DFT results

crystal & case & theory & remark & energy at the top of the minimum-energy path relative to the unreacted neutral dangling bond and isolated NH$_{3}$ [eV] \\
\hline
Si DB with Si_2O backbonding near the interface of HfO$_{2}$/SiO$_{2}$/Si(001) & 0.6 Å into the Si from interface 1, the upper (001) face of Si against SiO2, total charge 0, reaction: Si• + NH3 → Si-NH2 + H & HSE & one path at one site in one model; the bonds that change differ from those named; the released atom ends up bonded, not free; may include a change elsewhere in the stack; not checked against measurements & 0.69 \\
Si$_{2}$N$_{2}$O/Si(001) & Si dangling bond (backed by three Si, a centre of the Pb family) near the interface, 0.8 Å into the Si from interface 1, total charge 0, reaction: Si• + NH3 → Si-NH2 + H & LC-ωPBE & one path at one site in one model; the bonds that change differ from those named; the released atom ends up bonded, not free; not checked against measurements & 1.76 \\
Si dangling bond (three O back bonds) near the SiO$_{2}$/Si(001) interface (model 3) & 3.6 Å into the amorphous SiO2 from interface 2, total charge 0, reaction: Si• + NH3 → Si-NH2 + H & HISS & one path at one site in one model; the bonds that change differ from those named; not checked against measurements & 0.38 \\